Calculated properties

Al2O3 on Si3N4 (both amorphous), Al atom (bonded to 2 N at 1.79 to 1.85 Å and 3 O at 1.82 to 1.99 Å; 1.3 Å into the amorphous Al2O3 from the interface) in a stack / HSE06 ΔSCF (remark: atoms' shifts narrowly missed their lab check; one small model of the interface; the frozen core made Al's shifts 12% off in test molecules) / Al 2p chemical shift from the average binding energy in the bulk-like region of the amorphous Al2O3 -0.88 eV
AlN in the amorphous state, one Ar atom, at one cell's bottleneck, in a ring of 5 Al and 5 N atoms, centred 1.34 Å from the nearest atom of the undisturbed glass, closest contact Ar to Al 2.21 Å, at the transition state / r2SCAN+rVV10 (remark: a learned potential made the glass; bonds of the glass change; a lower path may be missing) / highest harmonic frequency from the guest-only partial Hessian 400 cm-1 / 2nd highest harmonic eigenfrequency of the guest with the glass immobilised 220 cm-1
cleavage of chlorine from surface-bound SiCl4, with SiCl3 and Cl both staying adsorbed, on Mo5Si3(110) terminated by silicon / harmonic transition-state theory on r2SCAN+rVV10//rev-vdW-DF2 (remark: the same calculation in rev-vdW-DF2 missed its lab check on barriers) / log10(k_1/s⁻¹), forward step, T = 200 °C 5.3 / log10(k_1/s⁻¹), forward step, T = 300 °C 6.6 / log10(k_1/s⁻¹), forward step, T = 400 °C 7.4 / log10 k_b (s⁻¹ per site, unit coverages) at 300 °C -6.4 / log10 of the reaction probability per incident gas molecule at 300 °C -5.8
InGaZnO4 [P2/m], gold substituting for gallium, with its cations ordered, net spin 0 μB at charge 0 and 1 μB at charge -1 / HISS (remark: this method missed its lab check) / transition level ε(0/1-) measured from the VBM 2.99 eV / transition level ε(0/1-) measured down from the CBM 1.05 eV
Se vacancy with added 2 F near the interface of amorphous HfO2 on monolayer WSe2, 1.6 Å into the monolayer WSe2 from interface 1 / r2SCAN+rVV10 (remark: one site in one model; not checked against measurements) / passivation reaction energy (negative if exothermic) exchanging atoms with F2 molecules (Fermi level at mid-gap of monolayer WSe2) -8.24 eV / passivation reaction energy (negative if exothermic) from 2 HF, releasing H2 (Fermi level at mid-gap of monolayer WSe2) -2.61 eV
bare RuAl(110), surface Al atom (bonded to 6 Ru and 4 Al, and to Cl of the adsorbate; level with the adsorbate-free surface's top heavy atom) beside reacted SiH2Cl2 (split into ClSi (on Ru), 2 × H (on Ru) and Cl (on Al and Ru)), coverage 1.00 per nm² / r2SCAN+rVV10 (remark: other products may be lower) / shortest Al–Ru bond length 2.54 Å / max. Al-Ru bond distance 2.66 Å / d_min(Al–Al) 2.91 Å / longest Al–Al bond length 3.00 Å / r(Al_surf–Cl_ads) 2.43 Å
gaseous Te(SH), name: (sulfanyl)tellurium / binary-encounter-Bethe (BEB) theory on Hartree-Fock orbitals with an ωB97M-V threshold (remark: not checked against measurements) / total EI cross section (10 eV) 0.470 Å² / total EI cross section (12 eV) 1.38 Å² / total EI cross section (15 eV) 3.09 Å² / total EI cross section (20 eV) 5.40 Å² / total EI cross section (30 eV) 7.99 Å² / total EI cross section (50 eV) 9.38 Å²
clean (110) surface of molybdenum in comparison with amorphous HfO2 bearing 6.7 OH per square nanometer, initial uptake of MoO2Cl2 after the inhibitor butylphosphonic acid (100 Pa; a full layer wherever it stays), precursor at 10 Pa / transition-state theory on r2SCAN+rVV10 (no better than guessing on published processes) (remark: this method missed its lab check on sticking probabilities; first steps on ideal surfaces, not a film's selectivity; one patch of a glass that a learned potential made; this approach missed its lab check on selectivity; uptake on HfO2 is rough) / log10 of the ratio of the uptake rate on Mo(110) to that on HfO2 at 250 °C -18.8